{"compound": "TlCaF3", "space_group": "Pm-3m", "method": "PET-OMat-S (machine-learned potential)", "lowest ω_opt(Γ) (< 0 if imaginary) [cm-1]": -39.05}
{"compound": "tetragonal Mg₂LaPO₂", "space_group": "No. 139", "method": "SevenNet-l3i5 (machine-learned potential)", "lowest ω_opt(Γ) (< 0 if imaginary) [cm-1]": -131.9}
{"compound": "orthorhombic Al₄P₂AsSb", "space_group": "No. 25", "system": "under uniaxial strain of +1% in the [010] direction", "method": "GGA-PBEsol", "lowest ω_opt(Γ) (< 0 if imaginary) [cm-1]": 68.34}
{"compound": "cubic ScNiP", "space_group": "No. 216", "method": "LDA", "lowest ω_opt(Γ) (< 0 if imaginary) [cm-1]": 267.1}
{"compound": "cubic BaTiO3", "space_group": "Pm-3m", "experiment": "BaTiO3 (P4mm): electronic permittivity = 5.4", "method": "GGA-PBE", "lowest ω_opt(Γ) (< 0 if imaginary) [cm-1]": -247.4, "average ε∞": 6.782}
{"compound": "Li2TaVO6", "space_group": "R-3", "system": "on the lattice of Li2TaAsO6", "method": "GGA-PBE", "lowest ω_opt(Γ) (< 0 if imaginary) [cm-1]": -233.3}
{"compound": "monoclinic In₆PAs₅", "space_group": "No. 8", "method": "MACE-MPA-0 (machine-learned potential)", "lowest ω_opt(Γ) (< 0 if imaginary) [cm-1]": 45.06}
{"compound": "gallium(II) sulfide", "system": "sheet", "method": "r²SCAN", "lowest ω_opt(Γ) (< 0 if imaginary) [cm-1]": 72.91}
{"compound": "Hf2SSe3", "space_group": "P3m1", "system": "+2% biaxial strain in the (0001) plane, other dimensions held", "method": "r2SCAN+rVV10", "lowest ω_opt(Γ) (< 0 if imaginary) [cm-1]": 19.58}
{"compound": "orthorhombic BaCa₂Ti₃O₉", "space_group": "No. 65", "method": "MACE-MPA-0 (machine-learned potential)", "lowest ω_opt(Γ) (< 0 if imaginary) [cm-1]": -154.5}
{"compound": "tetragonal SnSrTi₂O₆", "space_group": "No. 99", "method": "GGA-PBEsol", "lowest ω_opt(Γ) (< 0 if imaginary) [cm-1]": -100.7}
{"compound": "tetragonal In₂NSb", "space_group": "No. 115", "method": "GGA-PBE", "lowest ω_opt(Γ) (< 0 if imaginary) [cm-1]": 55.55}
{"compound": "Ge2Si", "space_group": "C2/m", "system": "+1% biaxial strain in the (001) plane", "method": "PET-MAD-S 1.6 (machine-learned potential)", "lowest ω_opt(Γ) (< 0 if imaginary) [cm-1]": 92.01}
{"compound": "trigonal InGaSb₂", "space_group": "No. 156", "method": "SevenNet-l3i5 (machine-learned potential)", "lowest ω_opt(Γ) (< 0 if imaginary) [cm-1]": 25.56}
{"compound": "tetragonal LaNdCrO₄", "space_group": "No. 107", "method": "SevenNet-0 (machine-learned potential)", "lowest ω_opt(Γ) (< 0 if imaginary) [cm-1]": 109.5}
{"compound": "trigonal magnesium tin nitride", "space_group": "No. 156", "method": "RPBE", "lowest ω_opt(Γ) (< 0 if imaginary) [cm-1]": 124.9}
{"compound": "trigonal Cr₂NCl", "space_group": "No. 156", "method": "PET-OMat-S (machine-learned potential)", "lowest ω_opt(Γ) (< 0 if imaginary) [cm-1]": 110.4}
{"compound": "orthorhombic HfSnO₄", "space_group": "No. 65", "method": "SevenNet-l3i5 (machine-learned potential)", "lowest ω_opt(Γ) (< 0 if imaginary) [cm-1]": 114.8}
{"compound": "chalcopyrite magnesium silicon nitride", "method": "GGA-PBEsol", "lowest ω_opt(Γ) (< 0 if imaginary) [cm-1]": 292.1, "average ε∞": 4.482, "direction-averaged n(0)": 2.117, "ne − no": 0.077}
{"compound": "KLuSTe", "space_group": "R3m", "system": "on the lattice of KLaSTe", "method": "GGA-PBE", "lowest ω_opt(Γ) (< 0 if imaginary) [cm-1]": 62.56}
{"compound": "triclinic SbAsV₂O₈", "space_group": "No. 1", "method": "PET-OMat-S (machine-learned potential)", "lowest ω_opt(Γ) (< 0 if imaginary) [cm-1]": 69.76}
{"compound": "tetragonal Ba₂HfZrO₆", "space_group": "No. 123", "system": "under biaxial strain of -2.4% in the (110) plane, other dimensions fixed", "method": "GGA-PBEsol", "lowest ω_opt(Γ) (< 0 if imaginary) [cm-1]": 85.44, "average ε∞": 4.845, "direction-averaged n(0)": 2.201}
{"compound": "CdI2-type tin(IV) selenide", "method": "rev-vdW-DF2", "lowest ω_opt(Γ) (< 0 if imaginary) [cm-1]": 117.7}
{"compound": "rhombohedral Al₄As₃Sb", "space_group": "No. 160", "method": "PET-OMAD-S+D3(BJ) (machine-learned potential)", "lowest ω_opt(Γ) (< 0 if imaginary) [cm-1]": 44.49}
{"compound": "tetragonal Ba₂TiPbO₆", "space_group": "No. 99", "method": "GGA-PBEsol", "lowest ω_opt(Γ) (< 0 if imaginary) [cm-1]": 78.79, "average ε∞": 5.811, "direction-averaged n(0)": 2.411}
{"compound": "β-indium monoselenide", "system": "+0.8% equibiaxial strain in (0001)", "method": "LDA", "lowest ω_opt(Γ) (< 0 if imaginary) [cm-1]": 17.77}
{"compound": "orthorhombic B₃NP₂", "space_group": "No. 44", "method": "PET-OMAD-S (machine-learned potential)", "lowest ω_opt(Γ) (< 0 if imaginary) [cm-1]": 283.3}
{"compound": "hexagonal CsBa₂PI₂", "space_group": "No. 187", "system": "strained +2.25% in shear between [0001] and [11-20]", "method": "MACE-MPA-0 (machine-learned potential)", "lowest ω_opt(Γ) (< 0 if imaginary) [cm-1]": 23.80}
{"compound": "β-tin(IV) nitride", "method": "LDA", "lowest ω_opt(Γ) (< 0 if imaginary) [cm-1]": 63.71}
{"compound": "orthorhombic Al₆P₅As", "space_group": "No. 21", "method": "GFN1-xTB (tight binding)", "lowest ω_opt(Γ) (< 0 if imaginary) [cm-1]": 93.85}
{"compound": "orthorhombic InGaPSb", "space_group": "No. 25", "method": "LDA", "lowest ω_opt(Γ) (< 0 if imaginary) [cm-1]": 51.48}
{"compound": "cubic disodium oxide", "space_group": "No. 224", "method": "GGA-PBEsol", "lowest ω_opt(Γ) (< 0 if imaginary) [cm-1]": -27.96}